First-principles data

Crystal; Symmetry; System; Method; Remark; Result
2H-tungsten(IV) selenide; No. 194; Cl–N complex (ClSe–NSe), 2H polytype, at the measured lattice, charge 0, C3v symmetry, local vibrational mode: the highest of 3, 2-fold degenerate; DFT (r2SCAN); -; harmonic ¹⁴N → ¹⁵N isotope shift for the defect N atom -20.0 cm^-1
ordered Hf0.5Zr0.5O2; No. 7; C–Ta complex (CO–TaHf), polar orthorhombic phase, Hf and Zr in alternate (001) planes, charge -3, at a 4-fold site of O, C1 symmetry, local vibrational mode: the only one; DFT (r2SCAN); its lab check passed, but had no case like this; change in harmonic wavenumber when the defect's carbon-12 atom is replaced by carbon-13 -27.7 cm^-1
zinc-blende gallium(III) phosphide; -; N–S complex (NP–SP), charge +1, Cs symmetry, local vibrational mode: the highest of 3; DFT (r2SCAN); -; harmonic ¹⁴N → ¹⁵N isotope shift for the defect N atom -15.7 cm^-1
wurtzite GaN; P63mc; B on Ga's site next to Ca on Ga's site, charge 0, Cs symmetry, local vibrational mode: the 9th highest of 9, in a phonon gap; DFT (r2SCAN); its lab check passed, but had no case like this; harmonic vibrational frequency shift on substituting ¹⁰B for the defect's ¹¹B 3.8 cm^-1
alpha-Al2O3; R-3c; C on Al's site next to C on O's site, charge 0, C1 symmetry, local vibrational mode: the 3rd highest of 3; DFT (r2SCAN); its lab check passed, but had no case like this; change in harmonic wavenumber when both of the defect's carbon-12 atoms are replaced by carbon-13 -15.4 cm^-1
zircon (ZrSiO4); -; F–H complex (F_{O}–H_{i}), charge 0, C1 symmetry, local vibrational mode: the highest of 4, mainly a stretch of Si-H; DFT (r2SCAN); -; "deuterium isotopic shift Δν in the harmonic approximation (D substituted for the defect H) -659.0 cm^-1; ν(H)/ν(D) (harmonic, H → D at the defect) 1.391; harmonic frequency shift on substituting ³⁰Si for ²⁸Si at a neighboring site 1.46 Å from the defect H atom -2.4 cm^-1"
bixbyite In2O3; Ia-3; C on O's site next to F on O's site, charge -1, C1 symmetry, local vibrational mode: the 3rd highest of 3, in a phonon gap; DFT (r2SCAN); its lab check passed, but had no case like this; Δω_harm (¹⁶O → ¹⁸O at a nearby O site) -0.8 cm^-1
2H-molybdenum(IV) sulfide; No. 194; C–Se complex (CS–SeS), 2H polytype, at the measured lattice, charge 0, C3v symmetry, local vibrational mode: the 2nd highest of 3; DFT (r2SCAN); -; change in harmonic wavenumber when the defect's carbon-12 atom is replaced by carbon-13 -19.4 cm^-1
baddeleyite-type hafnium dioxide; -; W–H complex (W_{Hf}–H_{i}), charge 0, C1 symmetry, local vibrational mode: the 2nd highest of 3, a bend or wag of H across its bond to W; DFT (r2SCAN); -; "deuterium isotopic shift Δν in the harmonic approximation (D substituted for the defect H) -344.3 cm^-1; ν(H)/ν(D) (harmonic, H → D at the defect) 1.377"
4H-SiC; P63mc; C on Si's site next to vanadium (V, which isn't a vacancy) on Si's site, 4H polytype, charge 0, C1 symmetry, local vibrational mode: the 2nd highest of 6, in a phonon gap; DFT (r2SCAN); its lab check passed, but had no case like this; "change in harmonic wavenumber when the defect's carbon-12 atom is replaced by carbon-13 -3.1 cm^-1; Δω_harm (¹²C→¹³C, one C at 1.68 Å from defect C) -7.6 cm^-1"
rhombohedral lanthanum aluminum oxide; No. 167; Mg–Si complex (MgAl–SiAl), charge 0, C1 symmetry, local vibrational mode: the only one, mostly of atoms other than the defect's Si; DFT (r2SCAN); "its lab check passed, but had no case like this; may lie within the host's longitudinal optical band"; "change in harmonic wavenumber when the defect's silicon-28 atom is replaced by silicon-30 -1.7 cm^-1; Δω_harm (¹⁶O → ¹⁸O at an O site 1.75 Å from the defect Si) -6.7 cm^-1"
carbon; No. 227; Al–N complex (AlC–NC), charge -2, Cs symmetry, local vibrational mode: the only one; DFT (r2SCAN); -; harmonic ¹⁴N → ¹⁵N isotope shift for the defect N atom -25.3 cm^-1